First-principles data

alpha-aluminum(III) oxide (#167), pair made of Hf substituting for Al and N substituting for O, charge 0, atom: N with 3 Al at 1.84 to 1.94 Å and 1 Hf at 2.01 Å, part of the defect / HSE06 ΔSCF on r²SCAN geometries (remark: such values missed their lab check) / N 1s core-level binding energy shift relative to substitutional N on the O site in charge state -1 0.95 eV
Si0.5Ge0.5(100) with Si–OH and Ge–H on every dimer, alternating sides along the dimer row, N atom (in F2N; bonded to 2 F, and to Ge of the surface) of reacted NF3 (split into F2N (on Ge) and F (on Si)), coverage 0.82 × 10¹⁴ cm⁻² / HSE06 ΔSCF on r²SCAN+rVV10 geometries (remark: not checked against measurements; one random arrangement of the alloy; other products may be lower; less sure, as electrons probably drifted into a level that the hole pulls down) / N 1s CLS relative to N coordinated to 3 F in an isolated NF3 molecule -7.92 eV
bare anatase-phase TiO2 (101) substrate, N atom (bonded to H and 2 C; donating an H bond to O) of intact adsorbed pyrrole, coverage 0.86 × 10¹⁴ cm⁻² / r²SCAN ΔSCF on r²SCAN+rVV10 geometries (remark: not checked against measurements) / core-level N 1s binding-energy shift (relative to N bonded to H and 2 C in gaseous pyrrole) -0.74 eV / initial-state part of the N 1s shift (relative to N bonded to H and 2 C in gaseous pyrrole) 0.65 eV / final-state (screening) part of the N 1s shift (relative to N bonded to H and 2 C in gaseous pyrrole) -1.39 eV
surface-hydroxylated bixbyite-structured In2O3(111) bearing 3.4 bridge-bonded OH per nm², N atom (in C8H24N4Ta; bonded to 2 C and Ta) of the adsorbed product of the step O-H* + Ta(NMe2)5 → O-Ta(NMe2)4* + HNMe2, coverage 0.56 × 10¹⁴ cm⁻² / PBEsol ΔSCF on r²SCAN+rVV10 geometries (remark: not checked against measurements; the product may have lower forms) / core-level N 1s binding-energy shift relative to N bonded to 2 C and Ta in gaseous Ta(NMe2)5, a mean over 5 such atoms 0.12 eV
zircon (ZrSiO4), pair made of N substituting for O and P substituting for Si, charge -2, atom: N with 1 P at 1.57 Å and 2 Zr at 2.12 to 2.16 Å, part of the defect / HSE06 ΔSCF on r²SCAN geometries (remark: such values missed their lab check) / N 1s core-level binding energy shift relative to substitutional N on the O site in charge state -1 0.21 eV
Si3N4 on the polar faces of Al0.25Ga0.75N, N atom (bonded to 3 Si at 1.66 to 1.76 Å; 5.3 Å from the defect's centre; 5.4 Å into the amorphous Si3N4 from the interface at the metal face (0001) of Al0.25Ga0.75N) at an N vacancy (charge -1; 3.7 Å into the amorphous Si3N4 from the interface at the N face (000-1) of Al0.25Ga0.75N) in a stack / PBEsol ΔSCF on HSE06 geometries (remark: atoms' shifts narrowly missed their lab check; one small model of the interface; includes this model's interface dipole) / shift in the nitrogen 1s core-electron binding energy from its mean inside the pristine Al0.25Ga0.75N 0.30 eV / initial-state component of the N 1s binding-energy shift, referenced to the average peak position inside the pristine Al0.25Ga0.75N -0.46 eV / screening contribution to the N 1s core-level shift, referenced to the average inside the Al0.25Ga0.75N without the defect 0.76 eV
Si3N4-on-silicon system with (111) substrate orientation, N atom (bonded to 1 H at 1.04 Å and 3 Si at 1.79 to 1.90 Å; 5.2 Å from the defect's centre; 1.6 Å into the amorphous Si3N4 from the interface) at an N vacancy (charge +1; 1.2 Å into the amorphous Si3N4 from the interface) in a stack / HSE06 ΔSCF (remark: atoms' shifts narrowly missed their lab check; one small model of the interface; atoms move off their sites) / N 1s core-level shift (CLS) referenced to the same atom in the defect-free cell 2.04 eV
bare InAs(110) surface, N atom (in C6H18HfN3; bonded to 2 C and Hf; one of 3 alike) of the adsorbed product of the step Hf(NMe2)4 → Hf(NMe2)3* + NMe2*, coverage 0.64 × 10¹⁴ cm⁻² / PBEsol ΔSCF on r²SCAN+rVV10 geometries (remark: not checked against measurements; the product may have lower forms) / N 1s XPS chemical shift vs. N bonded to 2 C and one Hf in gaseous tetrakis(dimethylamido)hafnium -0.16 eV
wurtzite GaN (P63mc), Sc on Ga's site next to a vacancy of Ga, charge -3, atom: N with 2 Ga at 1.84 Å and 1 Sc at 1.93 Å, 1.9 Å from the defect / HSE06 ΔSCF on r²SCAN geometries (remark: such values missed their lab check) / N 1s binding energy shift with respect to the pristine bulk -2.99 eV
Ir(111) surface with a 1/4 ML (2×2) oxygen overlayer in fcc hollow sites, N atom (in C10H28N5Ta; bonded to 2 C and Ta; N-C 1.32 to 1.47 Å, N-Ta 2.23 Å) of reacted Ta(NMe2)5 (split into C10H28N5Ta (on Ir and O) and 2 × H (on Ir)), coverage 0.98 × 10¹⁴ cm⁻² / r²SCAN ΔSCF on r²SCAN+rVV10 geometries (remark: not checked against measurements; other products may be lower) / core-level N 1s binding-energy shift (relative to N bonded to 2 C and Ta in gaseous Ta(NMe2)5, a mean over 5 such atoms, after adding the adsorbate-free surface's work function) 0.32 eV / initial-state part of the N 1s shift (relative to N bonded to 2 C and Ta in gaseous Ta(NMe2)5, a mean over 5 such atoms, after adding the adsorbate-free surface's work function) 2.55 eV / final-state (screening) part of the N 1s shift (relative to N bonded to 2 C and Ta in gaseous Ta(NMe2)5, a mean over 5 such atoms, after adding the adsorbate-free surface's work function) -2.23 eV
bare TiN(100) surface, N atom (bonded to 2 C and Hf, and to Ti of the surface; N-C 1.47 Å, N-Hf 2.16 Å, N-surface Ti 2.29 Å) of intact adsorbed HfCp(NMe2)3, coverage 0.86 × 10¹⁴ cm⁻² / PBEsol ΔSCF on r²SCAN+rVV10 geometries (remark: not checked against measurements; the hole is probably overscreened in this small cell) / core-level N 1s binding-energy shift (relative to N bonded to 2 C and Hf in gaseous HfCp(NMe2)3, a mean over 3 such atoms, after adding the adsorbate-free surface's work function) -0.60 eV
Si4O5N2-on-silicon system with (001) substrate orientation, N atom (bonded to 3 Si at 1.74 to 1.82 Å; 3.5 Å from the defect's centre; 1.9 Å into the amorphous Si4O5N2 from the interface) at a Si dangling bond (backed by three Si, a centre of the Pb family) with P in place of the Si (charge 0; 0.9 Å into the Si from the interface) in a stack / HSE06 ΔSCF (remark: atoms' shifts narrowly missed their lab check; one small model of the interface) / N 1s core-electron binding energy shift (ΔCEBE), zeroed at the interior average of the amorphous Si4O5N2 film without the defect 0.09 eV